First-principles data

Task: estimate the optB88-vdW result for SnCdCa₂Cl₈ in #99.
Answer: electron effective mass 0.46 electron masses

Task: estimate the rev-vdW-DF2 result for MgCu3O4 in I4mm.
Answer: formation energy -1.03 eV per atom

Task: estimate the EAM (force field) result for Cu₃Ag₃Au₂ in #99.
Answer: bulk modulus 126 GPa

Q: What does GW (G0W0 from PBE) give for TiBaO₃ in #38 (-2.4% biaxial (001) strain at constant perpendicular cell length)?
A: The computed smallest direct gap is 3.550 eV.
Experimentally, unstrained TiBaO3 (P4mm) has a smallest direct gap of 3.05 eV (298 K, optical absorption).

Q: What does PET-MAD-S 1.6 (machine-learned potential) give for V₃Ag₂S₆Te in #189?
A: The formation energy is -0.86 eV per atom.

Q: What does PBEsol give for CuIrF₈ in #44?
A: The lattice constant a is 6.400 Å, the lattice constant b is 7.456 Å, the lattice constant c is 5.581 Å, the density is 5.085 g/cm³, the mean distance to the nearest neighbour is 1.841 Å and the shortest distance from Ir to its first shell of neighbours is 1.859 Å.

Task: estimate the MACE-MPA-0 (machine-learned potential) result for AlVB₄ in #47.
Answer: shear modulus (Hill average) 150.9 GPa and Young's modulus (Hill average) 386.9 GPa

Task: estimate the r²SCAN result for Al₂GaBAs₄ in #25.
Answer: volume 20.5 Å³ per atom